{"formula": "ordered W0.5Mo0.5S2", "sg": "No. 187", "xc": "PBE+D3(BJ)", "formation energy from the elements [eV per atom]": -0.98}
{"formula": "Li4 O5 Te1", "sg": "No. 2", "xc": "PBE", "remark": "doubtful: it includes the strain energy of another functional's geometry", "formation energy from the elements [eV per atom]": -1.58}
{"formula": "S1 Se1 W1", "sg": "No. 164", "xc": "rev-vdW-DF2", "formation energy from the elements [eV per atom]": -0.74}
{"formula": "C11b Ti2Pd", "xc": "rev-vdW-DF2", "formation energy from the elements [eV per atom]": -0.46}
{"formula": "Cu1 Fe1 P1", "sg": "No. 189", "xc": "LDA", "remark": "doubtful: it includes the strain energy of another functional's geometry", "formation energy from the elements [eV per atom]": -0.07}
{"formula": "O5 Ta1 V1", "sg": "No. 10", "xc": "r2SCAN", "formation energy from the elements [eV per atom]": -2.69}
{"formula": "Cd3 Se1 Te2", "sg": "No. 8", "case": "Cm chemical order, 44% hetero-pairs", "xc": "PW91", "remark": "doubtful: it includes the strain energy of another functional's geometry", "formation energy from the elements [eV per atom]": -0.48}
{"formula": "ordered Si2.5Ge0.5C2", "sg": "No. 44", "xc": "LDA", "remark": "doubtful: it includes the strain energy of another functional's geometry", "formation energy from the elements [eV per atom]": 0.03}
{"formula": "Bi1 Ga1 Pt2", "sg": "No. 59", "xc": "SCAN", "remark": "doubtful: it includes the strain energy of another functional's geometry", "formation energy from the elements [eV per atom]": -0.48}
{"formula": "Hf1 Si1 Ta1", "sg": "No. 62", "xc": "SCAN", "remark": "doubtful: it includes the strain energy of another functional's geometry", "formation energy from the elements [eV per atom]": -0.69}
{"formula": "ordered GaP0.25As0.25Sb0.5", "sg": "No. 156", "xc": "LDA", "formation energy from the elements [eV per atom]": -0.17}
{"formula": "BaPd2P2", "sg": "P4/mmm", "xc": "PBEsol", "formation energy from the elements [eV per atom]": -0.86}
{"formula": "Ni1 Pd2 Pt1 Si4", "sg": "No. 6", "xc": "PBEsol", "formation energy from the elements [eV per atom]": -0.64}
{"formula": "ordered Sn0.75Si0.75Ge0.5C", "sg": "No. 156", "xc": "PBE", "formation energy from the elements [eV per atom]": 0.44}
{"formula": "LaBiRu2O6", "sg": "R3", "xc": "BLYP", "remark": "doubtful: it includes the strain energy of another functional's geometry", "formation energy from the elements [eV per atom]": -1.57}
{"formula": "NbZrV2Si4", "sg": "Pmm2", "xc": "r2SCAN", "formation energy from the elements [eV per atom]": -0.35}
{"formula": "Mo1 Si6 V1 Zr1", "sg": "No. 3", "xc": "MACE-MPA-0 (machine-learned potential)", "formation energy from the elements [eV per atom]": -0.43}
{"formula": "ordered Cd0.5Zn0.5O", "sg": "No. 156", "xc": "LDA", "formation energy from the elements [eV per atom]": -1.32}
{"formula": "In7 Li1", "sg": "No. 187", "xc": "r2SCAN", "remark": "doubtful: it includes the strain energy of another functional's geometry", "formation energy from the elements [eV per atom]": -0.04}
{"formula": "S1 Se1 Ti1", "case": "two-dimensional (2D) nanosheet", "xc": "r2SCAN", "remark": "doubtful: it includes the strain energy of another functional's geometry", "formation energy from the elements [eV per atom]": -1.39}
{"formula": "ordered Hf0.5Ti0.5VS4", "sg": "No. 35", "xc": "PBE", "formation energy from the elements [eV per atom]": -0.98}
{"formula": "GeSiC2", "sg": "P-4m2", "xc": "r2SCAN+rVV10", "formation energy from the elements [eV per atom]": -0.01}
{"formula": "S7 Se1 V1 W3", "sg": "No. 156", "xc": "PBEsol", "remark": "doubtful: it includes the strain energy of another functional's geometry", "formation energy from the elements [eV per atom]": -0.89}
{"formula": "N2 Nb3 Ti1", "sg": "No. 44", "xc": "PBEsol", "formation energy from the elements [eV per atom]": -1.09}
{"formula": "Lu2ScAlO6", "sg": "P4/mmm", "xc": "PBEsol", "formation energy from the elements [eV per atom]": -3.15}
{"formula": "AlBN2", "sg": "C2/m", "xc": "LDA", "formation energy from the elements [eV per atom]": -1.13}
{"formula": "Au1 S1 Sc1 Te1", "sg": "No. 160", "xc": "PBE", "formation energy from the elements [eV per atom]": -0.74}
{"formula": "Co5 Cu1 Pt2", "sg": "No. 156", "xc": "PBE", "remark": "doubtful: it includes the strain energy of another functional's geometry", "formation energy from the elements [eV per atom]": 0.05}
{"formula": "As2 In7 N2 P3", "sg": "No. 8", "xc": "SevenNet-0 (machine-learned potential)", "formation energy from the elements [eV per atom]": -0.03}
{"formula": "Mo1 S3 Se1 Ti1", "sg": "No. 156", "xc": "rev-vdW-DF2", "formation energy from the elements [eV per atom]": -1.08}
{"formula": "ordered Mg0.5Cd0.25Zn0.25O", "sg": "No. 38", "xc": "LDA", "remark": "doubtful: it includes the strain energy of another functional's geometry", "formation energy from the elements [eV per atom]": -2.09}
{"formula": "ordered Zr0.5Ti1.5NbN3", "sg": "No. 123", "xc": "TPSS", "remark": "doubtful: it includes the strain energy of another functional's geometry", "formation energy from the elements [eV per atom]": -1.55}